formula  system  functional  remark  rhodium-carbon distance in the activated complex (bond being broken) [Å]  magnitude of the TS imaginary frequency with the slab atoms held fixed [cm⁻¹]  q_Bader(ads) at the TS [e]  ZPE correction to the forward barrier [eV]
reaction Rh(EtCp)(cod)* → Rh(EtCp)* + cod* on Rh(211) precovered with 7.9 NH per nm²  1.78 nm² cell, cod: 1,5-cyclooctadiene  rev-vdW-DF2  DFT didn't follow the whole path  2.15  151  0.07  -0.04